Simulation summary

According to r²SCAN, Na solute atom at the Σ3 (111) symmetric tilt grain boundary about [1$\bar{1}$0] in fcc Cu (A = 0.66 nm² per solute) (remark: only its sign was checked against measurements) has a Rice-Wang strengthening energy per solute atom (positive = strengthening, negative = embrittling), solute in its most stable site on either fracture surface of -2.59 eV and a W$_{sep}$(segregated) − W$_{sep}$(clean), solute at the lowest-energy site on either fracture surface of -0.62 J/m^2.
At the RPBE level, P on the Al site at the coincidence interface between IrAl(110) and Ta-terminated TaN(0001) in the WC structure (area per solute 1.14 nm², supercell with 9:16 surface cells, rotation angle 5.9°, in-plane strains in TaN of -0.4% and -4.2%) (remark: the same calculation in r2SCAN missed its lab check; an idealized interface, with no sites tried inside the TaN; the conductor would break within itself first) shows a Rice-Wang embrittlement energy per solute atom, signed negative for embrittlers and positive for cohesion enhancers, solute ending up on the TaN fracture surface of -0.48 eV.
At the r²SCAN level, F interstitial segregant at the (112)[1$\bar{1}$0] symmetrical tilt grain boundary in C11b-type WSi$_{2}$ (A = 0.82 nm² per solute) (remark: not checked against measurements; on the faces it's nearly two separate defects) shows a ΔW$_{sep}$ per solute atom (Rice-Wang), as-cleaved solute site, negative for embrittlement of -3.24 eV, a W$_{sep}$(segregated) − W$_{sep}$(clean), as-cleaved solute position of -0.63 J/m^2 and a ΔE$_{seg}$,FS of an interstitial solute from bulk WSi$_{2}$, no solute repositioning after cleavage (negative if bound) of -6.50 eV.
According to r²SCAN, antimony solute at the Σ3[1$\bar{1}$0](111) symmetrical tilt grain boundary in body-centered cubic molybdenum (A = 0.69 nm² per solute) (remark: only its sign was checked against measurements) has a ΔW$_{sep}$ per solute atom (Rice-Wang), as-cleaved solute site, negative for embrittlement of -1.86 eV and a W$_{sep}$(segregated) − W$_{sep}$(clean), as-cleaved solute position of -0.43 J/m^2.
According to GGA-PBEsol, interfacial S at coincident Mo(110)/w-AlN(000$\bar{1}$) (N-terminated) (area per solute 0.84 nm², supercell with 6:5 surface cells, rotation angle 19.5°, in-plane strains in AlN of 1.4% and -0.6%) (remark: the same calculation in r2SCAN missed its lab check; an idealized interface, with no sites tried inside the AlN; includes a transfer of charge that parted faces wouldn't have) has a Rice-Wang embrittlement energy per solute atom, signed negative for embrittlers and positive for cohesion enhancers, solute ending up on the AlN fracture surface of -1.43 eV.
According to GGA-PBEsol, Cu substituting for Ta at the (10-12) twin boundary in WC-type TaN (one solute atom per 0.69 nm²) (remark: not checked against measurements) has a ΔW$_{sep}$ per solute atom (Rice-Wang), as-cleaved solute site, negative for embrittlement of 0.50 eV.
At the GGA-PBEsol level, As_Si at the coincidence-site interface between C54 TiSi$_{2}$(001) and TiN(111) terminated by N (1 solute atom/1.38 nm², supercell matching 7:19 surface cells, rotation θ = 4.2°, ε(TiN) = -3.1%, -3.6%, with a < b < c) (remark: the same calculation in r2SCAN missed its lab check; an idealized interface, with no sites tried inside the TiN; the conductor would break within itself first; the fracture surfaces are metastable) shows a Rice-Wang embrittlement energy per solute atom, signed negative for embrittlers and positive for cohesion enhancers, solute ending up on the TiSi$_{2}$ fracture surface of -1.13 eV.
At the GGA-PBEsol level, Ga at the (11-21)[1-100] symmetric tilt grain boundary in hcp Ru (one solute atom per 0.84 nm²) (remark: only its sign in r2SCAN was checked against measurements) shows a Rice-Wang strengthening energy per solute atom (positive = strengthening, negative = embrittling), solute in its most stable site on either fracture surface of -1.49 eV.
At the r²SCAN level, Sn solute atom at the Σ3 (111) symmetric tilt grain boundary about [1$\bar{1}$0] in fcc Ir (A = 0.77 nm² per solute) (remark: only its sign was checked against measurements) shows a ΔW$_{sep}$ per solute atom (Rice-Wang), as-cleaved solute site, negative for embrittlement of -1.93 eV and a W$_{sep}$(segregated) − W$_{sep}$(clean), as-cleaved solute position of -0.40 J/m^2.
According to GGA-PBEsol, Pt at the coincidence interface of Ru(0001) with β-Si$_{3}$N$_{4}$(0001) (area per solute 1.58 nm², supercell with 25:3 surface cells, rotation angle 30°, in-plane strains in Si$_{3}$N$_{4}$ of 2.6% and 2.6%) (remark: the same calculation in r2SCAN missed its lab check; an idealized interface, with no sites tried inside the Si3N4; the fracture surfaces are metastable) has a ΔW$_{sep}$ per solute atom (Rice-Wang), solute on the Ru fracture surface, negative for embrittlement of -0.08 eV.
According to r²SCAN, Sb at the Cu/TiN coincidence phase boundary with (111) planes facing each other and N-terminated TiN (area per solute 0.66 nm², supercell with 4:3 surface cells, rotation angle 30°, in-plane strains in TiN of -2.4% and -2.4%) (remark: this method missed its lab check; an idealized interface, with no sites tried inside the TiN) has a ΔW$_{sep}$ per solute atom (Rice-Wang), solute on the Cu fracture surface, negative for embrittlement of -2.09 eV and a ΔW$_{sep}$ (solute on the Cu fracture surface) of -0.50 J/m^2.
At the GGA-PBEsol level, RuAl (CsCl prototype), Σ3 (111)[1$\bar{1}$0] symmetric tilt grain boundary, Zr on Ru site (A = 0.62 nm² per solute) (remark: not checked against measurements; the fracture surfaces are metastable) shows a Rice-Wang strengthening energy per solute atom (positive = strengthening, negative = embrittling), solute in its most stable site on either fracture surface of -1.83 eV.
At the GGA-PBEsol level, Ti on a Ni site at the Σ5 (210)[001] symmetric tilt grain boundary of CaF2-type NiSi$_{2}$ (A = 1.30 nm² per solute) (remark: not checked against measurements; the cut leaves faces that lie above the crystal's plain ones) shows a ΔW$_{sep}$ per solute atom (Rice-Wang), as-cleaved solute site, negative for embrittlement of 0.31 eV.
At the GGA-PBEsol level, Ti-doped Σ11 (332)[1$\bar{1}$0] symmetric tilt grain boundary in fcc Al (A = 1.12 nm² per solute) (remark: only its sign in r2SCAN was checked against measurements; may depend on the cell's size) shows a Rice-Wang strengthening energy per solute atom (positive = strengthening, negative = embrittling), solute in its most stable site on either fracture surface of 0.17 eV.
According to r²SCAN, interstitial C at the metastable form of the Σ5 (310)[001] symmetric tilt grain boundary in θ-CuAl2 (A = 0.91 nm² per solute) (remark: not checked against measurements; a lower structure may exist; on the faces it's nearly two separate defects; the fracture surfaces are metastable) has a Rice-Wang strengthening energy per solute atom (positive = strengthening, negative = embrittling), solute in its most stable site on either fracture surface of -0.15 eV, a W$_{sep}$(segregated) − W$_{sep}$(clean), solute at the lowest-energy site on either fracture surface of -0.03 J/m^2 and a surface binding energy of the solute with respect to an interstitial site in bulk CuAl$_{2}$, most stable site on either fracture surface, negative for binding of -0.83 eV.
According to RPBE, S substituting for Ni at the coincidence interface of Si-terminated NiSi2(111) with O-terminated α-quartz SiO2(0001) (one solute atom per 0.88 nm², matched at 7:4 surface cells, rotated by 19.1°, SiO2 strained by 2.4% and 2.4%) (remark: the same calculation in r2SCAN missed its lab check; an idealized interface, with no sites tried inside the SiO2; the partner has distorted; may depend strongly on the coverage; the conductor would break within itself first; the bare oxygen-rich face may have a lower form) has a Rice-Wang embrittlement energy per solute atom, signed negative for embrittlers and positive for cohesion enhancers, solute ending up on the NiSi$_{2}$ fracture surface of -0.90 eV.
According to GGA-PBEsol, nickel at the coincidence-lattice interface of rhodium (111) with the oxygen-terminated (0001) face of α-quartz SiO$_{2}$ (area per solute 0.81 nm², supercell with 13:4 surface cells, rotation angle 13.9°, in-plane strains in SiO$_{2}$ of -1.5% and -1.5%) (remark: the same calculation in r2SCAN missed its lab check; an idealized interface, with no sites tried inside the SiO2; the fracture surfaces are metastable; the bare oxygen-rich face may have a lower form) has a ΔW$_{sep}$ per solute atom (Rice-Wang), solute on the Rh fracture surface, negative for embrittlement of 0.06 eV.
According to GGA-PBEsol, Ru at the Rh/TiN coincidence phase boundary with (111) planes facing each other and N-terminated TiN (area per solute 1.00 nm², supercell with 16:13 surface cells, rotation angle 13.9°, in-plane strains in TiN of -0.4% and -0.4%) (remark: the same calculation in r2SCAN missed its lab check; an idealized interface, with no sites tried inside the TiN) has a ΔW$_{sep}$ per solute atom (Rice-Wang), solute on the Rh fracture surface, negative for embrittlement of 0.02 eV.
At the r²SCAN level, Si-terminated CoSi$_{2}$(111)/Ta-terminated TaN(0001) (WC type) coincidence interface with W on the Co site (area per solute 0.86 nm², supercell with 7:12 surface cells, rotation angle 10.9°, in-plane strains in TaN of -2.2% and -2.2%) (remark: this method missed its lab check; an idealized interface, with no sites tried inside the TaN; the conductor would break within itself first) shows a Rice-Wang embrittlement energy per solute atom, signed negative for embrittlers and positive for cohesion enhancers, solute ending up on the TaN fracture surface of 2.42 eV and a solute-induced change in the work of separation per unit area, with the solute left on the TaN fracture surface of 0.45 J/m^2.
According to RPBE+D4, Cl dopant at the coincidence-site-lattice interface between Ru(0001) and two stacked graphene sheets (one solute in every 0.82 nm², 13:16 surface cells coincident, 13.9° twist, graphene lattice strained by -1% and -1%) (remark: the same calculation in r2SCAN missed its lab check; an idealized interface, with no sites tried inside the graphene; its dispersion energy is unsure; its electronic state is unsure) has a ΔW$_{sep}$ per solute atom (Rice-Wang), solute on the Ru fracture surface, negative for embrittlement of -3.13 eV.
According to GGA-PBEsol, Ni substituting for W at the coincidence interface of tetragonal WSi2(110) with Ti-terminated TiN(111) (one solute atom per 0.71 nm², matched at 4:9 surface cells, rotated by 0.2°, TiN strained by 1.2% and 0.4%) (remark: the same calculation in r2SCAN missed its lab check; an idealized interface, with no sites tried inside the TiN; the conductor would break within itself first) has a Rice-Wang embrittlement energy per solute atom, signed negative for embrittlers and positive for cohesion enhancers, solute ending up on the TiN fracture surface of 1.92 eV.
At the GGA-PBEsol level, Si at the Σ11 (332)[1-10] symmetric tilt grain boundary in bcc W (one solute atom per 0.94 nm²) (remark: only its sign in r2SCAN was checked against measurements) shows a ΔW$_{sep}$ per solute atom (Rice-Wang), as-cleaved solute site, negative for embrittlement of -1.07 eV.
According to RPBE, interfacial P at coincident Ru(0001)/w-AlN(000$\bar{1}$) (N-terminated) (area per solute 0.76 nm², supercell with 4:3 surface cells, rotation angle 30°, in-plane strains in AlN of 0.5% and 0.5%) (remark: the same calculation in r2SCAN missed its lab check; an idealized interface, with no sites tried inside the AlN) has a ΔW$_{sep}$ per solute atom (Rice-Wang), solute on the Ru fracture surface, negative for embrittlement of -0.76 eV.
According to GGA-PBEsol, Ti at the coincidence interface of Mo(110) with Ti(0001) (A = 1.05 nm² per solute, coincidence lattice of 15:14 surface meshes, azimuthal rotation 0.4°, Ti strained by 1.4% and -0.6%) (remark: the same calculation in r2SCAN missed its lab check; an idealized interface, with no sites tried inside the Ti; the partner has distorted; a lower, rearranged form isn't counted) has a ΔW$_{sep}$ per solute atom (Rice-Wang), solute on the Ti fracture surface, negative for embrittlement of 1.44 eV.